At the DFT (PBE) level, AlCdInO$_4$ (R3m) (under 5 GPa) shows a volume change of -3.154 %.
At the DFT (PBE) level, GaMg$_3$V$_2$ (Fd$\bar{3}$m) shows an atomic volume of 19.0 Å^3/atom.
According to LAK, Al$_2$CuHgO$_4$ (P$\bar{6}$m2) has a net magnetization of 0.04 μ_B/atom.
At the DFT (PBE) level, ordered Ga$_{0.75}$Al$_{0.25}$N (P$\bar{4}$3m) (uniaxially strained by +1% along [111], zero transverse strain) shows a lowest zone-center optical phonon frequency (negative if imaginary) of 185.3 cm^-1, an average ε$_∞$ of 5.659, a static refractive index n(0) averaged over directions of 2.379 and a Δn (n$_e$ − n$_o$) of 0.015.
At the DFT (PBEsol) level, C$_5$GeSi$_6$ (P3m1) (under 4.5 GPa) shows an electronic DOS in a window of about ±0.4 eV centered on the Fermi energy of 0.153 states/eV per atom.
According to DFT (PBEsol), ordered In$_{1.5}$Ga$_{0.5}$O$_3$ (R3) (+0.75% (0001) biaxial strain) has an energy relative to the unstrained structure of 1.253 meV/atom and a ⟨σ$_∥$⟩ (tension positive) of 2.603 GPa.
At the DFT (PBEsol) level, Hf2Mo3C5 (R-3m) (+2% biaxial strain in the (0001) plane) shows a lattice constant a of 3.181 Å, a lattice parameter c of 37.75 Å, a ρ of 10.62 g/cm^3, a ⟨d$_{NN}$⟩ of 2.207 Å, a shortest C–neighbor distance in the first coordination shell of 2.160 Å and a longest C bond length in the first coordination shell of 2.281 Å.
According to r2SCAN meta-GGA, Cd$_3$Se$_3$TeZn (P3m1) has a theoretical band gap of 1.00 eV.
According to DFT (PBE), ordered ZnS$_{0.5}$Se$_{0.5}$ (P3m1) (under 2 GPa) has an atomic volume of 21.2 Å^3/atom.
At the GLLB-SC level, GeO$_8$Si$_2$Sn (Pm) (+2.4% strain applied along the [001] axis) shows a theoretical band gap of 4.52 eV.
According to PET-OMat-S+D3(BJ) (machine-learned potential), Ge$_3$N$_4$ (I$\bar{4}$3d) has an atomic volume of 11.4 Å^3/atom.
At the MACE-MPA-0 (machine-learned potential) level, CoMg$_3$O$_4$ (Pm) shows a θ$_D$^el of 550.6 K.
According to DFT-LDA, MoN$_4$W$_2$Zr (P3m1) has an electronic DOS in a window of about ±0.2 eV centered on the Fermi energy of 0.372 states/eV per atom.
At the PET-OMat-S (machine-learned potential) level, HfMo$_2$N$_3$ (P6$_3$/mmc) (+3% (11$\bar{2}$0) biaxial strain) shows an atomic volume of 11.1 Å^3/atom.
According to PET-OMat-S (machine-learned potential), InN$_6$Sc$_2$Y$_3$ (P2/m) (remark: without LO-TO splitting) has a highest Γ-point phonon frequency of 604 cm^-1.
According to r²SCAN+D4, klockmannite CuSe (P63/mmc) has an electronic DOS in a window of about ±0.4 eV centered on the Fermi energy of 0.349 states/eV per atom.